First-principles data

With hybrid DFT (HSE06), we obtain for the N_O defect in a-In-Ga-Zn-O with a cation ratio of In:Ga:Zn = 2:1:3 (O site originally coordinated by Ga (1.89 Å) and two In (2.09, 2.19 Å), EF at the CBM, referenced to ½N2 and ½O2) (remark: a learned potential made the glass; not checked against measurements, and a related check on crystals missed; one site in one model; may include the glass's own relaxation) a formation energy (charge +1) of 4.77 eV and a formation energy (charge -1) of 4.16 eV.